Simulation summary

- P42/nmc-phase ZrO₂ whose cation sites are 6.25% Gd and whose O sites are 1.56% vacant, the vacancies compensating the dopant, polar-phase (001) in-plane lattice, ε_∥ = +3%, this phase in its lowest-energy epitaxial orientation, single quasirandom Zr₃₀Gd₂O₆₃ supercell: PBEsol (remark: the same calculation in r2SCAN+rVV10 missed its lab check; the tetragonal cell is distorted, and is tetragonal only on average) energy relative to the polar Pca21 film -16.6 meV per formula unit
- polar orthorhombic (Pca21) ZrO2 with Sr on 3.12% of the cation sites and compensating vacancies on 1.56% of the O sites, clamped to the polar phase's (111) plane at -3% biaxial strain, in its own lowest orientation, one quasi-random Zr31SrO63 cell: r2SCAN+rVV10 (remark: not checked against measurements) energy relative to the polar Pca21 film -0.3 meV per formula unit
- polar orthorhombic ZrO₂ (space group 29) with cation-site Mg at 3.12% and compensating O vacancies on 1.56% of the O sublattice, polar-phase (111) in-plane lattice, ε_∥ = -3%, this phase in its lowest-energy epitaxial orientation, single quasirandom Zr₃₁MgO₆₃ supercell: HSE06 on r2SCAN+rVV10 geometries (remark: not checked against measurements) energy relative to the polar Pca21 film 0.0 meV per formula unit
- P42/nmc-phase ZrO₂ whose cation sites are 6.25% Y and whose O sites are 1.56% vacant, the vacancies compensating the dopant, polar-phase (111) in-plane lattice, ε_∥ = -2%, this phase in its lowest-energy epitaxial orientation, single quasirandom Zr₃₀Y₂O₆₃ supercell: PBEsol (remark: the same calculation in r2SCAN+rVV10 missed its lab check) energy relative to the polar Pca21 film -17.8 meV per formula unit
- Mg-doped monoclinic HfO₂ (P21/c) with Mg on 3.12% of cation sites and charge-compensating vacancies on 1.56% of O sites, polar-phase (111) in-plane lattice, ε_∥ = -1%, this phase in its lowest-energy epitaxial orientation, single quasirandom Hf₃₁MgO₆₃ supercell: LDA (remark: not checked against measurements; the monoclinic phase is strongly distorted) energy relative to the polar Pca21 film 39.4 meV per formula unit
- O-deficient orthorhombic Pca2_1 HfO₂ with uncompensated vacancies on 1.56% of the O sites, in-plane lattice fixed to that of the (001)-oriented polar phase under +2% biaxial strain, own lowest-energy orientation, Hf₃₂O₆₃ supercell: LDA (remark: not checked against measurements) energy relative to the polar Pca21 film -8.9 meV per formula unit
- centrosymmetric orthorhombic (Pbcn) HfO₂ with Ba dopants on 3.12% of the metal sites and dopant-compensating vacancies on 1.56% of the O sites, polar-phase (001) in-plane lattice, ε_∥ = -1%, this phase in its lowest-energy epitaxial orientation, single quasirandom Hf₃₁BaO₆₃ supercell: r2SCAN+rVV10 (remark: not checked against measurements) energy relative to the polar Pca21 film 64.7 meV per formula unit
- non-polar orthorhombic (Pbcn) HfO2 with Sr on 3.12% of the cation sites and compensating vacancies on 1.56% of the O sites, clamped to the polar phase's (001) plane at -1% biaxial strain, in its own lowest orientation, one quasi-random Hf31SrO63 cell: r²SCAN (remark: not checked against measurements) energy relative to the polar Pca21 film 31.7 meV per formula unit
- Ti-doped tetragonal Hf₀.₅Zr₀.₅O₂ (P42/nmc) with 6.25% of the cation sites substituted, polar-phase (111) in-plane lattice, ε_∥ = +2%, this phase in its lowest-energy epitaxial orientation, single quasirandom Hf₁₅Zr₁₅Ti₂O₆₄ supercell: HSE06 on r2SCAN+rVV10 geometries (remark: the same calculation in r2SCAN+rVV10 missed its lab check; the tetragonal cell is distorted, and is tetragonal only on average) energy relative to the polar Pca21 film 17.4 meV per formula unit
- antipolar orthorhombic (Pbca) Hf0.5Zr0.5O2 with Gd on 6.25% of the cation sites and compensating vacancies on 1.56% of the O sites, clamped to the polar phase's (001) plane at -3% biaxial strain, in its own lowest orientation, one quasi-random Hf15Zr15Gd2O63 cell: HSE06 on r2SCAN+rVV10 geometries (remark: not checked against measurements) energy relative to the polar Pca21 film -81.0 meV per formula unit
- HfO₂ in the polar orthorhombic Pca2_1 phase, on a (111) polar-phase template at +3% epitaxial strain, each phase in its own minimum-energy orientation: r²SCAN (remark: not checked against measurements) energy relative to the polar Pca21 film 0.0 meV per formula unit
- yttrium and niobium co-doped ZrO₂, monoclinic P21/c polymorph, 6.25% and 6.25% of cation sites respectively, polar-phase (001) in-plane lattice, ε_∥ = 0%, this phase in its lowest-energy epitaxial orientation, single quasirandom Zr₂₈Y₂Nb₂O₆₄ supercell: HSE06 on r2SCAN+rVV10 geometries (remark: not checked against measurements) energy relative to the polar Pca21 film -46.1 meV per formula unit